Calculated properties

Formula & System & Functional & Remark & Result \\
\hline
an O vacancy near the interface of amorphous SiO2 on amorphous InGaZnO4 (model 2) & 0.4 Å into the amorphous SiO2 from interface 1, total charge +2, reaction: H in the O vacancy + H on a nearby anion → the vacancy + H2 & r2SCAN + harmonic transition-state theory & one path at one site in one model; no saddle lies above both ends; only H's modes are counted, with one too many at the saddle; no tunnelling; not checked against measurements & kinetic isotope effect on the forward rate, hydrogen over deuterium (at 125 °C) 2.4; kinetic isotope effect on the forward rate, hydrogen over deuterium (at 400 °C) 1.4 \\
free pair of neutral cadmium and tantalum atoms & lowest electronic state found, spin-unrestricted & scalar-relativistic r2SCAN & - & net number of unpaired spins (2.8 Å apart) 5 \\
amorphous In-Ga-Zn-O (In:Ga:Zn = 2:2:1) & O atom (neighbours Ga at 1.87 Å (which has 4 O), Ga at 1.87 Å (5 O), Ga at 1.90 Å (5 O)), defect-free, quenched sample 2 & HSE06 ΔSCF on r2SCAN geometries & not checked against measurements; a learned potential made the glass & core-level O 1s binding-energy shift (relative to its element's mean in the defect-free film) 0.93 eV \\
free pair of neutral iron and technetium atoms & lowest electronic state found, spin-unrestricted & scalar-relativistic MP2 & unlike r2SCAN's & net number of unpaired spins (1.4 Å apart) 3; net number of unpaired spins (1.6 Å apart) 1 \\